Computed values

At the DFT-r2SCAN level, Sc3SiC (space group P4/mbm, tetragonal) (remark: metallic, and in good metals electrons carry most of the heat) shows a Pugh ratio (K/G) of 1.29, a speed of sound (longitudinal) of 8.30 km s⁻¹, a shear sound velocity of 5.12 km s⁻¹, an average sound speed v_avg of 5.65 km s⁻¹, a Debye temperature of 650 K and a minimum lattice contribution to the thermal conductivity of 1.5 W/mK.
At the DFT-r2SCAN level, Zr2Sc3YN6 (space group C2/m, monoclinic) (remark: metallic, and in good metals electrons carry most of the heat) shows a Pugh ratio (K/G) of 1.34, a speed of sound (longitudinal) of 8.82 km s⁻¹, a shear sound velocity of 5.39 km s⁻¹, an average sound speed v_avg of 5.96 km s⁻¹, a Debye temperature of 772 K and a minimum lattice contribution to the thermal conductivity of 2.1 W/mK.
According to DFT-r2SCAN, Ba2Pd6AgSi (space group C2/m) (remark: metallic, and in good metals electrons carry most of the heat) has a Pugh ratio (K/G) of 2.73, a speed of sound (longitudinal) of 3.73 km s⁻¹, a shear sound velocity of 1.85 km s⁻¹, an average sound speed v_avg of 2.08 km s⁻¹, a Debye temperature of 221 K and a minimum lattice contribution to the thermal conductivity of 0.53 W/mK.
At the DFT-r2SCAN level, ordered Sr0.875Ca0.125 (space group Fm-3m, cubic) (remark: metallic, and in good metals electrons carry most of the heat) shows a Pugh ratio (K/G) of 1.96, a speed of sound (longitudinal) of 2.89 km s⁻¹, a shear sound velocity of 1.59 km s⁻¹, an average sound speed v_avg of 1.78 km s⁻¹, a Debye temperature of 139 K and a minimum lattice contribution to the thermal conductivity of 0.23 W/mK.
At the DFT-r2SCAN level, SrSiN2 (space group I-42d) shows a Pugh ratio (K/G) of 1.90, a speed of sound (longitudinal) of 7.38 km s⁻¹, a shear sound velocity of 4.10 km s⁻¹, an average sound speed v_avg of 4.57 km s⁻¹, a Debye temperature of 577 K and a minimum lattice contribution to the thermal conductivity of 1.6 W/mK.
At the DFT-r2SCAN level, Au4NiY5 (space group P4/mmm, tetragonal) (remark: metallic, and in good metals electrons carry most of the heat) shows a Pugh ratio (K/G) of 2.86, a speed of sound (longitudinal) of 3.78 km s⁻¹, a shear sound velocity of 1.85 km s⁻¹, an average sound speed v_avg of 2.07 km s⁻¹, a Debye temperature of 219 K and a minimum lattice contribution to the thermal conductivity of 0.52 W/mK.
At the r2SCAN+rVV10 level, C14H16N2O8Zn (space group P-1, triclinic) shows a Pugh ratio (K/G) of 2.14, a speed of sound (longitudinal) of 4.96 km s⁻¹, a shear sound velocity of 2.66 km s⁻¹, an average sound speed v_avg of 2.97 km s⁻¹, a Debye temperature of 433 K and a minimum lattice contribution to the thermal conductivity of 1.4 W/mK.
According to DFT-r2SCAN, AlAg4Mg2Ca (space group R-3m, rhombohedral) (remark: metallic, and in good metals electrons carry most of the heat) has a Pugh ratio (K/G) of 2.26, a speed of sound (longitudinal) of 3.78 km s⁻¹, a shear sound velocity of 2.00 km s⁻¹, an average sound speed v_avg of 2.23 km s⁻¹, a Debye temperature of 245 K and a minimum lattice contribution to the thermal conductivity of 0.59 W/mK.